DFT results

| crystal | space group | case | theory | remark | result | experiment |
|---|---|---|---|---|---|---|
| AlTaNi2 | P4/mmm | - | r²SCAN | - | ρ 10.51 g/cm^3; mean nearest-neighbor separation 2.513 Å; cell parameter a 2.799 Å; unit-cell edge length c 6.559 Å; Al-site bond length averaged over the 14 nearest neighbours 2.669 Å | - |
| MnSn2TaO8 | Imm2 | - | r²SCAN | - | ρ 7.155 g/cm^3; mean nearest-neighbor separation 1.980 Å; cell parameter a 6.624 Å; b 6.755 Å; unit-cell edge length c 12.48 Å | - |
| AlNi2 | I4/mcm | - | r²SCAN | - | ρ 6.713 g/cm^3; mean nearest-neighbor separation 2.346 Å; cell parameter a 5.352 Å; unit-cell edge length c 4.987 Å; Al-site bond length averaged over the 10 nearest neighbours 2.403 Å | - |
| ordered PbCdS0.5Se1.5 | Cm | - | GGA-PBEsol | - | ρ 7.715 g/cm^3; mean nearest-neighbor separation 2.827 Å; cell parameter a 13.57 Å; b 4.108 Å; unit-cell edge length c 7.119 Å; cell angle beta (conventional cell) 100.1 degrees | - |
| rock-salt tantalum(IV) carbide | Fm-3m | +1.6% uniaxial deformation along [110] | r²SCAN | - | ρ 14.30 g/cm^3; mean nearest-neighbor separation 2.228 Å; minimum first-shell coordination distance d_min of Ta 2.228 Å; maximum first-shell bond length around tantalum 2.243 Å; avg. transverse strain εT -0.364 % | unstrained TaC (NaCl type, Fm-3m): density = 14.53 g/cm³ (theoretical (from lattice)) |
| Sr2UP2O10 | C2/m | - | r²SCAN | - | ρ 4.997 g/cm^3; mean nearest-neighbor separation 1.715 Å; cell parameter a 12.17 Å; b 5.435 Å; unit-cell edge length c 6.622 Å; cell angle beta (conventional cell) 105.6 degrees | - |
| Mo5NbTi4 | P4/mmm | - | r²SCAN | - | ρ 7.969 g/cm^3; mean nearest-neighbor separation 2.740 Å; cell parameter a 3.177 Å; unit-cell edge length c 15.78 Å; Ti-site bond length averaged over the 8 nearest neighbours 2.742 Å | - |
| Pd2Fe5Cr | I4/mmm | - | GGA-PBEsol | doubtful | ρ 9.548 g/cm^3; mean nearest-neighbor separation 2.484 Å; cell parameter a 3.644 Å; unit-cell edge length c 14.25 Å; Pd-site bond length averaged over the 12 nearest neighbours 2.624 Å | - |
| CoNb2O6 | C2/m | - | HSE | - | ρ 5.123 g/cm^3; mean nearest-neighbor separation 1.860 Å; cell parameter a 9.818 Å; b 3.750 Å; unit-cell edge length c 6.614 Å; cell angle beta (conventional cell) 114.9 degrees | CoNb2O6 (Pbcn): density = 5.56 g/cm³ |
| Fr2HfCl6 | P-3m1 | - | HSE | - | ρ 4.563 g/cm^3; mean nearest-neighbor separation 2.740 Å; cell parameter a 7.484 Å; unit-cell edge length c 6.281 Å; average distance from the Cl site to the atoms in its nearest-neighbour shell 2.450 Å | - |
| NiSrBaSbO6 | F-43m | -2% biaxial strain parallel to (001) | r²SCAN | - | ρ 6.832 g/cm^3; mean nearest-neighbor separation 2.103 Å; minimum first-shell coordination distance d_min of Sr 2.748 Å; maximum first-shell bond length around strontium 2.801 Å; out-of-plane strain normal to (001) 1.782 % | - |
| In4AlP3Bi2 | I-4m2 | - | r²SCAN | - | ρ 5.668 g/cm^3; mean nearest-neighbor separation 2.630 Å; cell parameter a 4.364 Å; unit-cell edge length c 30.69 Å; Bi-site bond length averaged over the 4 nearest neighbours 2.784 Å | - |